Calculations on tetragonal cobalt dicyanamide (CoC$_4$N$_6$) (space group P4$_2$/mnm) with HSE06 yield a net magnetization of 0.27 μ_B/atom.
Calculations on monoclinic TiCoNi$_4$Al$_4$(010) surface (space group Cm) (film thickness 4.1 Å) with SevenNet-l3i5 (machine-learned potential) yield a surface energy γ of 1.56 J/m2.
With r2SCAN, we obtain for neutral H in an interstitial position in monoclinic BaTi$_2$AlO$_6$ (space group Cm) (30-atom host supercell) a maximum host-atom displacement of 0.207 angstrom.
Calculations on Ag2ZnSnSTe3 (space group Cm) with r2SCAN yield a unit-cell parameter a of 8.481 angstrom, a lattice constant b of 8.717 angstrom and a lattice constant c of 7.671 angstrom.
With r2SCAN, we obtain for a neutral vacancy on the Ba sublattice in tetragonal Ba$_2$MgCu$_2$ (space group P4/mbm) (40-atom host supercell, chemical potentials taken from the elemental phases) a formation energy of 1.51 eV.
With r2SCAN, we obtain for cubic MgRhSb(110) surface (space group F-43m) (film thickness 13.1 Å) an E$_{vac}$ − E$_F$ of 4.18 eV.
Calculations on monoclinic Ta$_5$Pt(110) surface (space group C2/m) (film thickness 12.7 Å) with r²SCAN+SOC yield an electronic density of states near the Fermi level (within about 0.2 eV) of 0.714 states/eV per atom.
Calculations on CaC2-type yttrium dicarbide(001) surface (film thickness 6.1 Å) with LDA yield an electronic density of states near the Fermi level (within about 0.2 eV) of 0.300 states/eV per atom.